According to ωB97M-V//ωB97X-D3(BJ), the gas-phase dissociation IrCp(vtms)(CO) → IrCp(CO) + SiMe3(vinyl) (vtms: vinyltrimethylsilane) (remark: not checked against measurements; a ground state's spin is unsure) has a bond dissociation energy at 0 K of 2.70 eV.
At the PBEsol on r2SCAN geometries level, vacancy-assisted Ca migration in TiB<sub>2</sub> (P6/mmm) (on Ti's site, paired with a vacancy of Ti) (remark: not checked against measurements; may not be converged with the cell's size) shows a solute–vacancy binding energy (positive = attractive) of -0.27 eV.
At the HSE06 level, an added P atom (bonded to 1 O at 1.66 Å, 1 Si at 2.29 Å and 1 Ge at 2.34 Å; 0.5 Å into the Si0.5Ge0.5 from the Si0.5Ge0.5/SiO2 interface at the channel's upper face) at a Si dangling bond (backed by one Ge, one O and one Si) with P in place of the Si (charge 0; 0.5 Å into the Si0.5Ge0.5 from the Si0.5Ge0.5/SiO2 interface at the channel's upper face) in a stack of HfO<sub>2</sub>/SiO<sub>2</sub> dielectric stack on the (001) surface of Si<sub>0.5</sub>Ge<sub>0.5</sub> constrained in plane to the Si lattice constant (remark: one small model of the interface; the alloy is an ordered stand-in) shows a q<sub>IAO</sub>(P) in the ground state of 0.36 e.
At the HSE06 on r2SCAN geometries level, an O atom (bonded to 1 Ga and 2 Zn; 1.97 Å from the defect) at interstitial H (charge -1; as a hydroxyl; nearest metals Zn at 2.4 Å, Zn at 2.4 Å, Ga at 2.5 Å, Zn at 2.9 Å and Zn at 3.1 Å) in amorphous oxide of Ga and Zn in the atomic ratio 1:2 (remark: such values missed their lab check; a learned potential made the glass; metals trap two of the electrons, and in HSE06 such forms are almost never as stable as charge +1; includes a lasting rearrangement of the glass) shows an electric quadrupole coupling constant C_Q of the O-17 nucleus of 4.00 MHz.
At the LAK on r2SCAN geometries level, a Zn atom (bonded to 4 O at 1.93 to 1.99 Å) in amorphous indium gallium zinc oxide with an atomic ratio of In:Ga:Zn = 2:1:3 (defect-free, quenched sample 5) (remark: such values missed their lab check; a learned potential made the glass) shows a ⁶⁷Zn NMR quadrupolar coupling parameter C_Q of -8.2 MHz.
According to r2SCAN+rVV10, the reaction AlMe3 → AlMe2* + Me* (dissociative adsorption) on (0001)-oriented SiO<sub>2</sub> in the α-quartz phase with an uncovered, siloxane-bridged surface (1.44 nm² cell) (remark: not checked against measurements) has an adsorption energy E<sub>ads</sub> of the reactant (negative = exothermic) of -0.57 eV.
According to r2SCAN+rVV10, the band of the Si-H stretch of SiH bonded to three Si (one mode per cell) at the reacting site before the step H* + H* → H2(g) (at neighbouring atoms of two dimers in one row (Si-H and Sn-H)) on Si(001)-(2×1):H surface (2.4 nm² cell) (remark: not checked against measurements) has an out-of-plane IR intensity per cell of 15 km/mol.
According to r2SCAN+rVV10, the band of the antisymmetric Ge-H stretch of GeH3 bonded to Ge (2 modes per cell) at the reacting site after the step GeH4(g) → GeH3* + H* (at the two atoms of one dimer (bare Ge and bare Ge)) on clean 2×1-reconstructed Ge(001) surface (2.6 nm² cell) (remark: the product may have lower forms) has a lower end of the band's harmonic frequency range of 2135 cm^-1 and a maximum harmonic wavenumber among the band's modes of 2143 cm^-1.
According to r2SCAN ΔSCF on r2SCAN+rVV10 geometries, a C atom (bonded to 2 H and 2 C) of intact adsorbed Si(nPr)(OMe)3 on hydroxylated anatase TiO<sub>2</sub>(001) surface (4.7 terminal OH/nm²) (coverage 0.78 per nm²) (remark: its lab check passed, but had no case like this; the real surface's full reconstruction is left out) has a C 1s core-level binding energy (CLBE, from the surface's pre-adsorption vacuum level, aligned to one measured peak) of 290.01 eV.
According to r2SCAN molecular dynamics, the As knock-on in AlAs (F-43m) (bonded to 4 Al, 144-atom cell at 0 K, kicked along [-0.2 -1 -0.57], 29° from pointing at a bonded neighbour, on a line that passes 1.2 Å from the Al atom 2.1 Å ahead) has a max. PKA displacement (E<sub>PKA</sub> = 20.6 eV) of 3.99 Å, a max. PKA displacement (E<sub>PKA</sub> = 24.8 eV) of 5.08 Å, a max. PKA displacement (E<sub>PKA</sub> = 27.1 eV) of 5.31 Å and a max. PKA displacement (E<sub>PKA</sub> = 29.7 eV) of 6.37 Å.
At the HSE06 level, interstitial Mn (Mn<sub>i</sub>) in zincblende BN (remark: a lower state may be missing; a charge may not be stable; this method missed its lab check on levels) shows a full width at half maximum of the emission band at 300 K for hole capture at charge 0 of 0.67 eV.
At the r2SCAN ΔSCF level, the Ca–vacancy complex (Ca<sub>Al</sub>–V<sub>Al</sub>) in alpha-Al<sub>2</sub>O<sub>3</sub> (R-3c) (charge -2, atom: Ca with 7 O at 2.12 to 2.89 Å, part of the defect) (remark: such values missed their lab check, which had only other elements) shows a Ca 2p core-level shift with respect to Ca_Al in the -1 charge state of 0.68 eV, an initial-state term of ΔE<sub>B</sub>(Ca 2p) (reference: Ca on the Al site, defect charge -1) of 0.74 eV and a final-state component of the Ca 2p CLS (vs. Ca_Al with q = -1) of -0.06 eV.